Task: estimate the ωB97M-V//r2SCAN+rVV10 result for SiCl$_4$ adsorbed at the a-HfO$_2$ surface with an F density of 6.7 per nm² (coverage 0.84 per nm², reacted: split into SiCl3 (on O) and Cl (on Hf), 1 Si-Cl bond opened) (remark: not checked against measurements; one small patch, and a learned potential made the glass; the surface is metastable, as it has a lower form; other products may be lower).
Answer: reactive adsorption energy from the gas (negative if exothermic) -1.49 eV

Task: estimate the HSE06-D3//r2SCAN+rVV10 result for InMe2(OiPr) adsorbed on α-cristobalite SiO2(101) with 4.9 single silanols per nm² (coverage 0.61 per nm², reacted: InC5H14O (with H from the surface, on O)) (remark: the same calculation in r2SCAN+rVV10 missed its lab check; counts from the monomer, though the vapour can be largely dimers; other products may be lower).
Answer: reactive adsorption energy from the gas (negative if exothermic) -1.98 eV

Q: What does vdW-DF2 give for PCl$_3$ adsorbate on the clean (0001) surface of ruthenium (coverage 0.99 per nm², reacted: split into P (on Ru) and 3 × Cl (on Ru), 3 P-Cl bonds opened) (remark: the same calculation in r2SCAN+rVV10 missed its lab check; other products may be lower)?
A: The reactive adsorption energy from the gas (negative if exothermic) is -5.49 eV.

Task: estimate the HSE06-D3//r2SCAN+rVV10 result for SnCl$_4$ adsorbed on the clean, buckled-dimer Si(100)-p(2×2) surface (coverage 0.85 per nm², reacted: split into SnCl2 (on Si) and 2 × Cl (on Si), 2 Sn-Cl bonds opened) (remark: the same calculation in r2SCAN+rVV10 missed its lab check; other products may be lower).
Answer: reactive adsorption energy from the gas (negative if exothermic) -5.47 eV

Task: estimate the rev-vdW-DF2//r2SCAN+rVV10 result for B$_2$H$_6$ adsorbed on the clean, buckled-dimer Ge(100)-p(2×2) surface (coverage 0.78 per nm², reacted: 1 of its B on 1 Ge, 1 of its H on 1 Ge, rearranged, and in the adsorbate 1 B-H bond opened) (remark: the same calculation in r2SCAN+rVV10 missed its lab check; other products may be lower).
Answer: reactive adsorption energy from the gas (negative if exothermic) -0.42 eV

Task: estimate the RPBE-D3//r2SCAN+rVV10 result for acetic acid adsorbed on AlN(0001), with NH2 on three in four of the top Al atoms and NH3 on the rest (coverage 1.00 per nm², reacted: split into C2H3O2 (unbound) and H (on N), 1 O-H bond opened) (remark: not checked against measurements; the slab has an unscreened polarization field; other products may be lower).
Answer: reactive adsorption energy from the gas (negative if exothermic) -0.80 eV

Task: estimate the rev-vdW-DF2//r2SCAN+rVV10 result for WCl5 adsorbed on hydroxylated α-Al2O3(0001), with 15.3 bridging OH per nm² (coverage 0.73 per nm², reacted: WOHCl5 (with OH from the surface, unbound)) (remark: not checked against measurements; other products may be lower).
Answer: reactive adsorption energy from the gas (negative if exothermic) -1.39 eV

Q: What does RPBE-D3//r2SCAN+rVV10 give for adsorption system of ClF$_3$ on hydroxylated ZrO$_2$(-111) (monoclinic phase), 4.5 bridging OH nm^-2 (coverage 0.75 per nm², reacted: split into FCl (on O) and 2 × F (on Zr), 2 Cl-F bonds opened) (remark: not checked against measurements; other products may be lower)?
A: The reactive adsorption energy from the gas (negative if exothermic) is -2.35 eV.

Task: estimate the rev-vdW-DF2//r2SCAN+rVV10 result for Zr(NMe2)4 adsorbed on hydroxylated wurtzite ZnO(10-10), with 3.0 terminal OH, 3.0 bridging OH and 3.0 H2O per nm² (coverage 0.75 per nm², reacted: ZrC8H25N4 (with H from the surface, on O), 1 C-H bond opened and 1 N-H bond formed) (remark: not checked against measurements; other products may be lower).
Answer: reactive adsorption energy from the gas (negative if exothermic) -1.95 eV

Task: estimate the HSE06-D3//r2SCAN+rVV10 result for SiH3(NMe2) adsorbed on bare Si0.5Ge0.5(100), with buckled dimers (p(2×2)) (coverage 0.82 per nm², reacted: split into SiH3 (on Ge) and C2H6N (on Si), 1 Si-N bond opened) (remark: the same calculation in r2SCAN+rVV10 missed its lab check; one random arrangement of the alloy; other products may be lower).
Answer: reactive adsorption energy from the gas (negative if exothermic) -2.21 eV

Q: What does vdW-DF2 give for GeH$_4$ adsorbate on the clean (110) surface of molybdenum (coverage 0.89 per nm², reacted: split into GeH (on Mo) and 3 × H (on Mo), 3 Ge-H bonds opened) (remark: the same calculation in r2SCAN+rVV10 missed its lab check)?
A: The reactive adsorption energy from the gas (negative if exothermic) is -3.09 eV.

Task: estimate the HSE06-D3//r2SCAN+rVV10 result for AlMe3 adsorbed on hydroxylated β-Ga2O3(010), with 5.8 terminal OH and 5.8 bridging OH per nm² (coverage 0.73 per nm², reacted: split into AlC2H6 (on O) and CH3 (on Ga), 1 Al-C bond opened) (remark: not checked against measurements; counts from the monomer, though the vapour can be largely dimers; other products may be lower).
Answer: reactive adsorption energy from the gas (negative if exothermic) -2.53 eV